Calculated properties

interstitial F in amorphous Ga-Zn oxide (Ga:Zn = 2:1), charge -1, as a fluoride ion, with F bonded to Zn at 1.97 Å, Zn at 2.01 Å by DFT (r2SCAN) (remark: a learned potential made the glass) => highest local vibrational mode frequency of the defect (harmonic, frozen host) 393 cm-1, net atomic charge of that F from Bader analysis -0.79 e
amorphous gallium zinc oxide with an atomic Ga:Zn ratio of 5:1, H atom (of a hydroxyl; nearest O at 0.972 and 2.19 Å; its O has Ga at 1.86 Å (which has 4 O), Zn at 2.15 Å (4 O)) at interstitial H (charge -1; as a hydroxyl; nearest metals Ga at 2.3 Å, Zn at 2.8 Å, Ga at 3.0 Å, Ga at 3.1 Å and Ga at 3.1 Å) by HSE06 on r2SCAN geometries (remark: such values missed their lab check, which had only other elements; a learned potential made the glass; metals trap two of the electrons, and in HSE06 such forms are almost never as stable as charge +1) => C_Q(²H) 0.281 MHz, asymmetry ηQ of the quadrupole coupling tensor 0.06